Computed values

We ran PBEsol on rhombohedral NaSe2Y [R-3m] (under biaxial strain of -0.8% in the (0001) plane) and found that its transverse speed of sound in a polycrystal is 2.442 km/s and its elastic Debye temperature is 277.0 K. We ran PET-OMAD-S (machine-learned potential) on ZrNb2B6 [R-3m] and found that its transverse speed of sound in a polycrystal is 5.391 km/s and its elastic Debye temperature is 839.4 K. When CuAu-ordered AlAs2Ga is calculated with PET-OMAD-S (machine-learned potential), the transverse speed of sound in a polycrystal is 2.870 km/s and the elastic Debye temperature is 334.8 K. We ran PBEsol on tetragonal Pb2SSe [P4/mmm] and found that its transverse speed of sound in a polycrystal is 1.953 km/s and its elastic Debye temperature is 215.3 K. We ran PBEsol on tetragonal AlInSe4Zn [I-4] and found that its transverse speed of sound in a polycrystal is 2.076 km/s and its elastic Debye temperature is 235.4 K. When tetragonal AlInSb2 [P-4m2] is calculated with PET-OMAD-S (machine-learned potential), the transverse speed of sound in a polycrystal is 2.174 km/s and the elastic Debye temperature is 227.8 K. We ran PBEsol on tetragonal SSeZn2 [P-4m2] and found that its transverse speed of sound in a polycrystal is 2.552 km/s and its elastic Debye temperature is 309.1 K. We ran PET-OMAD-S (machine-learned potential) on ZnHg3Te4 [P-43m] and found that its transverse speed of sound in a polycrystal is 1.358 km/s and its elastic Debye temperature is 142.1 K. We ran PET-OMAD-S (machine-learned potential) on ScAl3N4 [Pm-3m] and found that its transverse speed of sound in a polycrystal is 6.910 km/s and its elastic Debye temperature is 1083 K. We ran Stillinger-Weber (force field) on Hg4Te3S [P-43m] and found that its transverse speed of sound in a polycrystal is 1.405 km/s and its elastic Debye temperature is 149.1 K. When trigonal Au2PtSc3 [P-3m1] is calculated with PET-OMAD-S (machine-learned potential), the transverse speed of sound in a polycrystal is 1.965 km/s and the elastic Debye temperature is 249.4 K. We ran PET-OMAD-S (machine-learned potential) on monoclinic CdHgS2 [Cm] and found that its transverse speed of sound in a polycrystal is 1.545 km/s and its elastic Debye temperature is 177.7 K. We ran PET-OMAD-S (machine-learned potential) on tetragonal Be2SSe [P-4m2] and found that its transverse speed of sound in a polycrystal is 4.047 km/s and its elastic Debye temperature is 535.0 K. When tetragonal IrRu [P4/mmm] is calculated with PET-OMAD-S (machine-learned potential), the transverse speed of sound in a polycrystal is 3.787 km/s and the elastic Debye temperature is 520.5 K. We ran PBEsol on cubic Lu3Pt4Sb4Y [P-43m] and found that its transverse speed of sound in a polycrystal is 2.164 km/s and its elastic Debye temperature is 254.4 K. We ran PBEsol on NiPtAl2 [P4/mmm] and found that its transverse speed of sound in a polycrystal is 2.411 km/s and its elastic Debye temperature is 342.5 K. We ran PBEsol on YRu2Si2 [Fmmm] and found that its transverse speed of sound in a polycrystal is 3.423 km/s and its elastic Debye temperature is 448.4 K. We ran PET-OMAD-S (machine-learned potential) on ScAl2In [P4/mmm] and found that its transverse speed of sound in a polycrystal is 3.140 km/s and its elastic Debye temperature is 392.0 K. When InAl2N3 [P3m1] (+3% biaxial strain in the (0001) plane) is calculated with PBEsol, the transverse speed of sound in a polycrystal is 4.225 km/s and the elastic Debye temperature is 600.7 K. We ran PET-OMAD-S (machine-learned potential) on Cs3KCl4 [Pm-3m] and found that its transverse speed of sound in a polycrystal is 1.494 km/s and its elastic Debye temperature is 146.2 K. When cubic LuRu2Ti [Fm-3m] is calculated with PET-OMAD-S (machine-learned potential), the transverse speed of sound in a polycrystal is 2.326 km/s and the elastic Debye temperature is 309.7 K. When SiC [P3m1] (-1.5% biaxial strain in the (0001) plane) is calculated with PBEsol, the transverse speed of sound in a polycrystal is 7.319 km/s and the elastic Debye temperature is 1100 K. Experimentally, unstrained SiC (3C, F-43m) has a Debye temperature of 1200 K. Experimentally, unstrained SiC (phase not stated) has a transverse speed of sound of 7.8 km/s (ceramic, armour-grade tile, density 3.154 g/cm3, ultrasonic). We ran PBEsol on cubic GaSb (under biaxial strain of +0.75% in the (110) plane) and found that its transverse speed of sound in a polycrystal is 2.352 km/s and its elastic Debye temperature is 253.4 K. In experiments on unstrained GaSb (F-43m), the transverse speed of sound is 2.52 km/s and the Debye temperature is 266 K (referred to 0 K). We ran PBEsol on AlGaP2 [P-4m2] and found that its transverse speed of sound in a polycrystal is 3.891 km/s and its elastic Debye temperature is 472.1 K.